First-principles data

According to r²SCAN, a Ga atom (with a share of the trapped electrons; neighbours O at 1.86, 1.90 and 1.91 Å; nearest metal Ga at 2.61 Å; 3.68 Å from the defect) at interstitial H (charge -1; as a hydroxyl; nearest metals Ga at 2.4 Å, Ga at 2.6 Å, Zn at 2.7 Å, Ga at 3.0 Å and Ga at 3.2 Å) in gallium zinc oxide (amorphous, 5 Ga per 1 Zn) (remark: not checked against measurements; a learned potential made the glass; metals trap two of the electrons; includes a lasting rearrangement of the glass; without the cell's charged background, about 0.2 eV higher per unit of positive charge; with the core hole its sign may differ) has a Ga 1s XPS binding energy shift (initial-state approximation) referenced to the mean of all Ga sites in the defect-free film of -0.02 eV and a Ga 1s binding energy shift in the initial-state approximation, relative to the same atom without the defect of 0.21 eV.
At the r²SCAN level, a Ga atom (bonded to 5 O; 2.99 Å from the defect) at interstitial H (charge -1; as H on metal; nearest metals Ga at 1.6 Å, In at 2.1 Å, Ga at 3.0 Å, Ga at 3.0 Å and Ga at 3.3 Å) in indium gallium oxide (amorphous, 1 In per 5 Ga) (remark: not checked against measurements; a learned potential made the glass; usually not the lowest form at this charge; without the cell's charged background, about 0.2 eV higher per unit of positive charge; with the core hole its sign may differ) shows a Ga 1s XPS binding energy shift (initial-state approximation) referenced to the mean of all Ga sites in the defect-free film of -0.12 eV and a Ga 1s binding energy shift in the initial-state approximation, relative to the same atom without the defect of -0.07 eV.